| compound | symmetry | case | method | remark | result | observed |
|---|---|---|---|---|---|---|
| MgCuP | P63mc, No. 186 | - | OFR2 | - | mean atomic volume 14.7 Å^3/atom | - |
| Mg2CoZn2Cu | C2/m | - | DFT-r2SCAN | - | average DOS within approximately ±0.4 eV of the Fermi level 0.435 states/eV per atom; max. Γ phonon freq. (computed cell) 313.7 cm-1; mixing energy relative to Mg2CoZn3 and Mg2CoCu3 in the R-3m structure -28.82 meV per atom | - |
| AcGaF6 | R-3m | at 8 GPa | PET-MAD-S 1.6+D3(BJ) (machine-learned potential) | without LO-TO splitting | top zone-centre optical mode 652 cm-1 | - |
| BaRhIrSn2 | I-4m2, No. 119 | - | r²SCAN+rVV10+SOC | - | formation energy per atom -0.57 eV/atom | - |
| CoGe2 | Cmce, No. 64 | shear strain of +1.8% between the [001] and [100] directions | DFT-r2SCAN | without LO-TO splitting | top zone-centre optical mode 294 cm-1 | - |
| BaCaO2 | P63/mmc, No. 194 | - | DFT-HSE06 | - | B0 90 GPa | - |
| chalcopyrite CdSnAs2 | I-42d | -0.8% biaxial strain in the (110) plane | DFT-r2SCAN | - | strain energy Es 1.164 meV per atom; average of the two in-plane principal stresses (tension taken as positive) -0.825 GPa | - |
| In4SeS3 | Cm, No. 8 | - | r²SCAN+D3(BJ) | - | lowest ω_opt(Γ) (< 0 if imaginary) 45.81 cm-1 | - |
| SrAgSb | P63/mmc | - | DFT-HSE06 | doubtful: differences from other cells or methods may come from unequal k-meshes, smearings or other settings | theoretical minimum direct energy gap 0.979 eV | - |
| In2STe2 | Cc | - | DFT-PBEsol | - | max. Γ phonon freq. (computed cell) 321.6 cm-1 | - |
| zinc-blende MgSe | F-43m, No. 216 | - | DD-r²SCANH | - | theoretical energy gap 4.47 eV | band gap 4.0 eV (zincblende) |
| ZrPtS3Te | P3m1, No. 156 | -0.5% (0001) biaxial strain | HSEsol+SOC | - | theoretical energy gap 0.45 eV | - |